- cubic PdSe2(001) slab, thickness t = 9.3 Å: MACE-MPA-0 (machine-learned potential) surface energy σ 0.19 J/m2
- WRuO4 (space group Cmmm), (010) surface, 3.4 Å film: PET-OMAD-S (machine-learned potential) surface energy σ 0.81 J/m2
- Mg3La(110) slab (space group Fm-3m, cubic), thickness t = 10.5 Å: PET-OMAD-S (machine-learned potential) surface energy σ 0.68 J/m2
- Ag(110) slab (space group Fm-3m, cubic), thickness t = 5.7 Å: PET-OMat-S (machine-learned potential) surface energy σ 0.85 J/m2; vs expt.: Ag (Fm-3m): mean surface energy 1.13 J/m² (solid-vapor)
- Ti2CO (space group R-3m), (10-10) surface, 5.2 Å film: DFT (PBEsol) surface energy σ 3.15 J/m2
- orthorhombic CsPbBr3(010) slab, thickness t = 7.0 Å: DFT (PBE) surface energy σ 0.15 J/m2
- AuCuIn (space group Cmcm), (001) surface, 4.5 Å film: DFT (PBE) surface energy σ 0.72 J/m2
- Mg4PBr5(10-10) slab (space group P-62m, hexagonal), thickness t = 20.4 Å: CHGNet 0.3.0 (machine-learned potential) surface energy σ 0.07 J/m2
- ordered Pt2Ge0.5Si0.5(100) slab (space group C2/m, monoclinic), thickness t = 13.3 Å: DFT (PBEsol) surface energy σ 1.36 J/m2
- Pd2AgSn2 (space group P3m1), (11-20) surface, 8.9 Å film: PET-OMat-S (machine-learned potential) surface energy σ 0.76 J/m2
- ordered NiGe0.5Si0.5(010) slab (space group Pmc21, orthorhombic), thickness t = 5.6 Å: PET-OMat-S (machine-learned potential) surface energy σ 1.79 J/m2
- Fe2Co(100) slab (space group Fmmm, orthorhombic), thickness t = 4.2 Å: DFT (PBEsol) surface energy σ 2.96 J/m2
- NbAs2(100) slab (space group C2/m, monoclinic), thickness t = 4.1 Å: DFT (PBE) (remark: doubtful: it includes the strain energy of another functional's geometry) surface energy σ 0.98 J/m2
- Ta2O5 (space group Cmmm), (110) surface, 7.3 Å film: DFT (PBEsol) surface energy σ 0.66 J/m2
- rock-salt ZnO(001) slab (space group Fm-3m, cubic), thickness t = 8.5 Å: DFT (PBE) (remark: doubtful: it includes the strain energy of another functional's geometry) surface energy σ 0.69 J/m2
- Al2GeSiO7 (space group Cm), (010) surface, 7.8 Å film: SCAN (remark: doubtful: it includes the strain energy of another functional's geometry) surface energy σ 1.87 J/m2
- Ga2NAs(11-20) slab (space group P3m1, trigonal), thickness t = 7.1 Å: PBEsol+D3(BJ) (remark: doubtful: it includes the strain energy of another functional's geometry) surface energy σ 0.52 J/m2
- Ir2SbAsS2(001) slab (space group P21, monoclinic), thickness t = 17.7 Å: PET-OMAD-S+D3(BJ) (machine-learned potential) surface energy σ 1.89 J/m2
- alpha-Ga2O3 (space group R-3c), (0001) surface, 6.7 Å film: DFT (PBEsol) surface energy σ 1.02 J/m2
- Ni3In2Sb2(010) slab (space group Cm, monoclinic), thickness t = 10.2 Å: MACE-MPA-0 (machine-learned potential) surface energy σ 0.86 J/m2
- YAl4N5(100) slab (space group C2/m, monoclinic), thickness t = 4.3 Å: DFT (r2SCAN) surface energy σ 3.27 J/m2
- TiNbRu2(110) slab (space group P4/mmm, tetragonal), thickness t = 4.3 Å: DFT (PBE) (remark: doubtful: it includes the strain energy of another functional's geometry) surface energy σ 2.13 J/m2
- ordered PbS0.6Se0.4(11-20) slab (space group R-3m, rhombohedral), thickness t = 8.5 Å: DFT (PBE) (remark: doubtful: it includes the strain energy of another functional's geometry) surface energy σ 0.27 J/m2
- CoFe (space group C2/m), (100) surface, 16.9 Å film: MACE-MPA-0 (machine-learned potential) surface energy σ 2.61 J/m2
- ordered Ga0.5Al0.5P(11-20) slab (space group P3m1, trigonal), thickness t = 9.7 Å: revPBE+D3 (remark: doubtful: it includes the strain energy of another functional's geometry) surface energy σ 0.96 J/m2
- K2Ge2CS (space group P3m1), (11-20) surface, 7.0 Å film: DFT (PBE) surface energy σ -0.26 J/m2
- Heusler Co2MnSi (space group Fm-3m), (110) surface, 3.9 Å film: DFT (PBEsol) surface energy σ 2.48 J/m2
- Si2CGe (space group Cm), (010) surface, 3.4 Å film: DFT (PBE) surface energy σ 0.70 J/m2
- Sc2Ta2GaAs (space group F222), (110) surface, 6.8 Å film: DFT (r2SCAN) surface energy σ 1.98 J/m2
- Al2CS (space group R-3m), (11-20) surface, 9.6 Å film: DFT (PBE) surface energy σ 1.42 J/m2
- LiAg2Br3(100) slab (space group Cmmm, orthorhombic), thickness t = 8.4 Å: WC surface energy σ 0.21 J/m2
- Sr3As4(010) slab (space group Fdd2, orthorhombic), thickness t = 4.4 Å: DFT (PBEsol) surface energy σ 0.55 J/m2